Simulation summary

Re single atom + 2 V_S2 (adjacent columns) in free-standing 1H-MoS2 monolayer / HSE06+rVV10 on r²SCAN+rVV10 geometries (remark: not checked against measurements; leaving the opening costs more) / barrier to pass through the sheet from its deepest site: 1.87 eV
one Ni atom on free-standing monolayer 1H-MoTe2 with one Mo vacancy / r²SCAN+rVV10 (remark: not checked against measurements; assumes that the spin changes freely) / barrier to pass through the sheet from its deepest site: 0.21 eV
one yttrium atom on an unsupported, defect-free monolayer of 1H-MoTe2 / rev-vdW-DF2 on r²SCAN+rVV10 geometries (remark: not checked against measurements; assumes that the spin changes freely) / barrier to pass through the sheet from its deepest site: 2.22 eV
one Sb atom on substrate-free monolayer 1H-MoS2 with one vacant Mo site / r²SCAN+rVV10 (remark: not checked against measurements; assumes that the spin changes freely; leaving the opening costs more) / barrier to pass through the sheet from its deepest site: 2.56 eV
one iridium atom on an unsupported, defect-free monolayer of 1H-MoTe2 / rev-vdW-DF2 on r²SCAN+rVV10 geometries (remark: not checked against measurements) / barrier to pass through the sheet from its deepest site: 2.13 eV
one Y atom on free-standing monolayer 1T-SnS2 with two S vacancies, one in each face and as close as they can be / RPBE on r²SCAN+rVV10 geometries (remark: not checked against measurements) / barrier to pass through the sheet from its deepest site: 2.36 eV
one Ta atom on free-standing pristine monolayer 1T-SnS2 / HSE06+rVV10 on r²SCAN+rVV10 geometries (remark: not checked against measurements; may not be converged; a lower state that displaces an atom of the sheet isn't counted) / barrier to pass through the sheet from its deepest site: 3.68 eV
one Ru atom on a free-standing 1H-MoSe2 sheet with an O impurity on one Se site of the upper surface / HSE06+rVV10 on r²SCAN+rVV10 geometries (remark: not checked against measurements; assumes that the spin changes freely) / barrier to pass through the sheet from its deepest site: 1.64 eV
single Mo atom on freestanding pristine monolayer GaS / HSE06+rVV10 on r²SCAN+rVV10 geometries (remark: not checked against measurements; the top is a crossing of two electronic states; the highest hop lies on one face, not in the crossing; assumes that the spin changes freely) / barrier to pass through the sheet from its deepest site: 2.39 eV
one In atom on substrate-free monolayer 1H-WSe2 with one vacant W site / r²SCAN+rVV10 (remark: not checked against measurements; leaving the opening costs more) / barrier to pass through the sheet from its deepest site: 1.84 eV
single Co atom on freestanding pristine monolayer InSe / RPBE on r²SCAN+rVV10 geometries (remark: not checked against measurements) / barrier to pass through the sheet from its deepest site: 1.12 eV
single yttrium adatom on a suspended hexagonal SiO2 bilayer without defects / r²SCAN+rVV10 (remark: not checked against measurements; the path didn't fully converge) / barrier to pass through the sheet from its deepest site: 2.18 eV
one Al atom on suspended single-layer 1T-SnS2 with a closest-spaced pair of V_S, one per face / HSE06+rVV10 on r²SCAN+rVV10 geometries (remark: not checked against measurements) / barrier to pass through the sheet from its deepest site: 1.70 eV
single In atom on freestanding graphene with a V3 defect / rev-vdW-DF2 on r²SCAN+rVV10 geometries (remark: not checked against measurements; leaving the opening costs more) / barrier to pass through the sheet from its deepest site: 0.02 eV
one Mo atom on free-standing monolayer GaSe with one Se vacancy in the upper face / rev-vdW-DF2 on r²SCAN+rVV10 geometries (remark: not checked against measurements; the top is a crossing of two electronic states; leaving the opening costs more) / barrier to pass through the sheet from its deepest site: 4.01 eV
one Pt atom on free-standing graphene with a divacancy whose 4 rim atoms each carry one H / HSE06+rVV10 on r²SCAN+rVV10 geometries (remark: not checked against measurements; the highest hop lies on one face, not in the crossing; a lower state that displaces an atom of the sheet isn't counted) / barrier to pass through the sheet from its deepest site: 1.31 eV